{"compound": "amorphous Mg2Y2O5/tungsten diselenide monolayer gate stack", "method": "dielectric-dependent PBE0", "remark": "a learned potential made the glass; this method failed its lab check", "calculated insulator gap [eV]": 5.669}
{"compound": "amorphous La0.7B0.3O1.29N0.14/gallium nitride gate stack", "method": "dielectric-dependent PBE0", "remark": "a learned potential made the glass", "calculated insulator gap [eV]": 4.902}
{"compound": "amorphous Al0.9Ba0.1O1.05N0.26/gallium nitride gate stack", "method": "dielectric-dependent PBE0", "remark": "a learned potential made the glass", "calculated insulator gap [eV]": 5.417}
{"compound": "amorphous La0.6Lu0.4O1.5/molybdenum disulfide monolayer gate stack", "method": "dielectric-dependent PBE0", "remark": "a learned potential made the glass; this method failed its lab check", "calculated insulator gap [eV]": 5.245}
{"compound": "amorphous Sc2Zn2O5 on GaN", "method": "dielectric-dependent PBE0", "remark": "a learned potential made the glass", "calculated insulator gap [eV]": 4.648}
{"compound": "amorphous Mg0.9Nb0.1O1.15/4H-SiC gate stack", "method": "dielectric-dependent PBE0", "remark": "a learned potential made the glass", "calculated insulator gap [eV]": 5.754}
{"compound": "amorphous AlGaO3/gallium nitride gate stack", "method": "dielectric-dependent PBE0", "remark": "a learned potential made the glass", "calculated insulator gap [eV]": 5.827}
{"compound": "amorphous aluminum orthoborate/InGaAs2 gate stack", "method": "dielectric-dependent PBE0", "remark": "a learned potential made the glass; this method failed its lab check", "calculated insulator gap [eV]": 8.479}
{"compound": "amorphous Ge0.9Al0.1O1.67N0.19/silicon gate stack", "method": "dielectric-dependent PBE0", "remark": "a learned potential made the glass; this method failed its lab check", "calculated insulator gap [eV]": 5.764}
{"compound": "amorphous Nb0.8Hf0.2O2.4/4H-SiC gate stack", "method": "dielectric-dependent PBE0", "remark": "a learned potential made the glass", "calculated insulator gap [eV]": 5.139}
{"compound": "amorphous Al0.6Y0.4O1.5 on 3C-SiC", "method": "dielectric-dependent PBE0", "remark": "a learned potential made the glass; this method failed its lab check", "calculated insulator gap [eV]": 6.636}
{"compound": "amorphous Ga0.5La0.5O1.09N0.27/4H-SiC gate stack", "method": "dielectric-dependent PBE0", "remark": "a learned potential made the glass", "calculated insulator gap [eV]": 4.217}
{"compound": "amorphous AlGaO3/InGaAs2 gate stack", "method": "dielectric-dependent PBE0", "remark": "a learned potential made the glass; this method failed its lab check", "calculated insulator gap [eV]": 5.827}
{"compound": "amorphous Al0.7Ge0.3O1.65/4H-SiC gate stack", "method": "dielectric-dependent PBE0", "remark": "a learned potential made the glass", "calculated insulator gap [eV]": 6.655}
{"compound": "amorphous Be0.6Ga0.4O1.2/4H-SiC gate stack", "method": "dielectric-dependent PBE0", "remark": "a learned potential made the glass", "calculated insulator gap [eV]": 6.283}
{"compound": "amorphous Lu0.9Ga0.1O1.5/gallium nitride gate stack", "method": "dielectric-dependent PBE0", "remark": "a learned potential made the glass", "calculated insulator gap [eV]": 5.455}
{"compound": "amorphous magnesium zirconate/germanium gate stack", "method": "dielectric-dependent PBE0", "remark": "a learned potential made the glass; this method failed its lab check", "calculated insulator gap [eV]": 5.963}
{"compound": "amorphous SixHf1−xO2 (x = 0.7)/indium antimonide gate stack", "method": "dielectric-dependent PBE0", "remark": "a learned potential made the glass; this method failed its lab check", "calculated insulator gap [eV]": 8.446}
{"compound": "amorphous Hf0.9Sc0.1O1.95/gallium nitride gate stack", "method": "dielectric-dependent PBE0", "remark": "a learned potential made the glass", "calculated insulator gap [eV]": 6.060}
{"compound": "amorphous Ga0.6Zr0.4O1.7/gallium nitride gate stack", "method": "dielectric-dependent PBE0", "remark": "a learned potential made the glass", "calculated insulator gap [eV]": 5.289}
{"compound": "amorphous B0.6Y0.4O0.91N0.39/4H-SiC gate stack", "method": "dielectric-dependent PBE0", "remark": "a learned potential made the glass", "calculated insulator gap [eV]": 5.611}
{"compound": "amorphous HfxSi1−xO2 (x = 0.6)/gallium antimonide gate stack", "method": "dielectric-dependent PBE0", "remark": "a learned potential made the glass; this method failed its lab check", "calculated insulator gap [eV]": 7.372}
{"compound": "amorphous Ga0.6Y0.4O0.91N0.39 on InGaAs2", "method": "dielectric-dependent PBE0", "remark": "a learned potential made the glass; this method failed its lab check", "calculated insulator gap [eV]": 3.819}
{"compound": "amorphous holmium oxide/germanium gate stack", "method": "dielectric-dependent PBE0", "remark": "a learned potential made the glass; this method failed its lab check; 4f levels left out", "calculated insulator gap [eV]": 5.244}
{"compound": "amorphous Si0.8Ga0.2O1.38N0.35/4H-SiC gate stack", "method": "dielectric-dependent PBE0", "remark": "a learned potential made the glass", "calculated insulator gap [eV]": 6.793}
{"compound": "amorphous Si0.7Al0.3O1.59N0.18/4H-SiC gate stack", "method": "dielectric-dependent PBE0", "remark": "a learned potential made the glass", "calculated insulator gap [eV]": 8.084}
{"compound": "amorphous Si0.5Zn0.5O0.91N0.39/silicon gate stack", "method": "dielectric-dependent PBE0", "remark": "a learned potential made the glass; this method failed its lab check", "calculated insulator gap [eV]": 4.890}
{"compound": "amorphous ZnO0.86N0.1/silicon gate stack", "method": "dielectric-dependent PBE0", "remark": "a learned potential made the glass; this method failed its lab check", "calculated insulator gap [eV]": 2.433}
{"compound": "amorphous HfxSi1−xO2 (x = 0.6)/gallium phosphide gate stack", "method": "dielectric-dependent PBE0", "remark": "a learned potential made the glass; this method failed its lab check", "calculated insulator gap [eV]": 7.376}
{"compound": "amorphous Tb0.6In0.4O1.5/tungsten diselenide monolayer gate stack", "method": "dielectric-dependent PBE0", "remark": "a learned potential made the glass; this method failed its lab check; 4f levels left out", "calculated insulator gap [eV]": 4.255}
{"compound": "amorphous La0.7Ba0.3O1.16N0.13/gallium nitride gate stack", "method": "dielectric-dependent PBE0", "remark": "a learned potential made the glass", "calculated insulator gap [eV]": 3.125}
{"compound": "amorphous ZrO2 on monolayer MoSe2", "method": "dielectric-dependent PBE0", "remark": "a learned potential made the glass; this method failed its lab check", "calculated insulator gap [eV]": 5.448}